First-principles data

Pd₃Au₃Ga₂ in P6̄2m, hexagonal, zinc substitutional on palladium, 1-in-9 replacement by r2SCAN+rVV10 => density of states within about 0.4 eV of the Fermi level 0.352 states/eV per atom
Au3Cu in Pm-3m by DFT-LDA => density of states within about 0.4 eV of the Fermi level 0.283 states/eV per atom